Simulation summary

Q: What does transition-state theory on PBEsol with r2SCAN+rVV10's prefactor give for a single W adatom on 3% biaxially tensile-strained Cu(100) (remark: not checked against measurements; the adatom is metastable, as it's lower once it enters or rearranges the surface; functionals disagree on its spin; the prefactor is assumed, and may be tenfold off)?
A: The rate constant k_ex(25 °C) per path for exchange with a surface atom is 6.2e+08 s⁻¹, the rate constant k_ex(100 °C) per path for exchange with a surface atom is 3.2e+09 s⁻¹, the rate constant k_ex(250 °C) per path for exchange with a surface atom is 2.1e+10 s⁻¹ and the rate constant k_ex(400 °C) per path for exchange with a surface atom is 6e+10 s⁻¹.